First-principles data

DFT-r2SCAN predicts that the (110) face of Pt3Ag7 [Pmm2] (4.6 Å thin film) has a surface energy σ of 1.1 J m⁻².
PET-MAD-S 1.6 (machine-learned potential) predicts that an In_Zn center (site 1 of 3) in La2Au3Zn4Ga [P-4m2] (1 of 16 replaced) has a substitutional energy of 0.0 eV.